Computed values

1. Zn₄SSe₂Te (P3m1, #156): mTASK direction-averaged hole mass mh (harmonic mean) 0.347 m_e
2. Cd₂PbSeS₂ (Cm, #8): PBEsol direction-averaged hole mass mh (harmonic mean) 1.172 m_e, ω_max(Γ) of the simulation cell 285.1 cm-1
3. Rb₂Cs₂TeHI (Imm2, #44): PBEsol direction-averaged hole mass mh (harmonic mean) 1.361 m_e, Hill shear modulus 5.73 GPa, E_VRH 14.77 GPa, ω_max(Γ) of the simulation cell 675.3 cm-1, mixing enthalpy with respect to I4mm Cs₄TeHI and I4mm Rb₄TeHI 5.509 meV/atom, Voigt-Reuss-Hill Poisson ratio ν_VRH 0.289
4. BeCdSSe (Pmn2₁, #31): r2SCAN direction-averaged hole mass mh (harmonic mean) 0.505 m_e, ω_max(Γ) of the simulation cell 566.1 cm-1
5. Mg2In2O5 (R3m): PBEsol (remark: doubtful) direction-averaged hole mass mh (harmonic mean) 3.327 m_e
6. strontium cadmium iodide Sr₂CdI₆ (C2/m, #12): r²SCAN+rVV10 direction-averaged hole mass mh (harmonic mean) 0.762 m_e
7. LiTeO₃F (C2/m, #12): r²SCAN+D3(BJ) (remark: doubtful) direction-averaged hole mass mh (harmonic mean) 4.427 m_e
8. ordered HgAs₁.₂₅P₀.₇₅ (P1, #1): HISS (remark: doubtful) direction-averaged hole mass mh (harmonic mean) 0.494 m_e
9. β-RbSiH₃: PBEsol direction-averaged hole mass mh (harmonic mean) 1.357 m_e, Hill shear modulus 7.56 GPa, E_VRH 18.91 GPa, Voigt-Reuss-Hill Poisson ratio ν_VRH 0.251, vL (polycrystal) 3.173 km s⁻¹
10. ordered Cs₂S₀.₅Se₀.₅ (R3̄m, #166): r2SCAN (remark: doubtful) direction-averaged hole mass mh (harmonic mean) 2.272 m_e
11. ordered BeTe₀.₇₅S₀.₂₅ (Pm, #6): LDA direction-averaged hole mass mh (harmonic mean) 0.337 m_e
12. potassium oxide K₂O (P4₂/mnm, #136): PBEsol (remark: doubtful) direction-averaged hole mass mh (harmonic mean) 3.786 m_e
13. indium aluminum gallium telluride In₂AlGaTe₆ (P1, #1): PBEsol direction-averaged hole mass mh (harmonic mean) 0.207 m_e
14. SnBaSb₂O₈ (P3̄m1, #164): PBEsol+D3(BJ) (remark: doubtful) direction-averaged hole mass mh (harmonic mean) 1.985 m_e
15. FrNa2AsTe4 (I-42m): TASK direction-averaged hole mass mh (harmonic mean) 1.402 m_e
16. InYO₂S (P4mm, #99): LMBJ (remark: doubtful) direction-averaged hole mass mh (harmonic mean) 1.013 m_e
17. MgCdZn4O6 (Pmm2): PBEsol direction-averaged hole mass mh (harmonic mean) 0.516 m_e, Hill shear modulus 33.89 GPa, E_VRH 93.72 GPa, Voigt-Reuss-Hill Poisson ratio ν_VRH 0.383, vL (polycrystal) 5.688 km s⁻¹
18. ordered Sr₀.₅Ca₀.₅Se₂ (P2/c, #13): SCAN+rVV10 direction-averaged hole mass mh (harmonic mean) 0.533 m_e
19. aluminum tin oxide Al₂Sn₄O₁₁ (P1̄, #2): rVV10 (remark: doubtful) direction-averaged hole mass mh (harmonic mean) 4.575 m_e
20. potassium copper oxide KCuO (Cmcm, #63): AM05 (remark: doubtful) direction-averaged hole mass mh (harmonic mean) 0.795 m_e
21. NbRhPb (F-43m): MVS direction-averaged hole mass mh (harmonic mean) 0.447 m_e
22. AlNO₄ (P2₁, #4): PBEsol+D3(BJ) direction-averaged hole mass mh (harmonic mean) 3.564 m_e
23. potassium silver platinum fluoride KAgPtF₆ (P312, #149): LDA (remark: doubtful: it relaxed to a cell whose proportions differ from the given one's by over 8%) direction-averaged hole mass mh (harmonic mean) 7.019 m_e
24. BSiAsN4 (R3): PBEsol direction-averaged hole mass mh (harmonic mean) 1.265 m_e, Hill shear modulus 64.65 GPa, E_VRH 173.8 GPa, elastic tensor component C11 376.3 GPa, elastic tensor component C12 106.3 GPa
25. Sb3AsS2Se4 (Cm): rVV10 (remark: doubtful: the gap is so narrow that the bands may be inverted) direction-averaged hole mass mh (harmonic mean) 0.182 m_e
26. rubidium magnesium antimonide RbMg₄Sb₃ (P4/mmm, #123): WC direction-averaged hole mass mh (harmonic mean) 0.509 m_e
27. InGa4P3As2 (I-4m2): LDA direction-averaged hole mass mh (harmonic mean) 0.134 m_e, Hill shear modulus 45.60 GPa, E_VRH 114.8 GPa, elastic tensor component C11 149.1 GPa, elastic tensor component C12 29.64 GPa
28. AgBiW2O8 (P-1): r2SCAN direction-averaged hole mass mh (harmonic mean) 1.827 m_e, Hill shear modulus 40.90 GPa, E_VRH 106.7 GPa, Voigt-Reuss-Hill Poisson ratio ν_VRH 0.304, vL (polycrystal) 4.190 km s⁻¹
29. lead tin telluride PbSn₄Te₅ (R3̄m, #166): r2SCAN (remark: doubtful) direction-averaged hole mass mh (harmonic mean) 0.045 m_e
30. ZnGeN₂ (I4̄2d, #122): PBEsol direction-averaged hole mass mh (harmonic mean) 0.406 m_e, Hill shear modulus 97.71 GPa, E_VRH 248.7 GPa, elastic tensor component C11 260.3 GPa, elastic tensor component C12 138.5 GPa
31. cesium lithium zinc telluride CsLiZnTe₂ (I4̄m2, #119): WC direction-averaged hole mass mh (harmonic mean) 0.415 m_e
32. Li₄Cs₂Br₃Cl₃ (I222, #23): r2SCAN (remark: doubtful) direction-averaged hole mass mh (harmonic mean) 3.387 m_e